{"formula": "insertion reaction Sn(CH3)4 + GeH2 → Sn(GeH2CH3)(CH3)3 in the gas phase", "xc": "ωB97X-D3(BJ)", "length of the first reactant's tin–carbon bond undergoing reaction [Å]": 2.14, "Mayer bond order (MBO) of the reactive Sn–C bond in the first reactant": 1.02, "Hirshfeld partial charge on the Sn atom of the first reactant [e]": 0.52}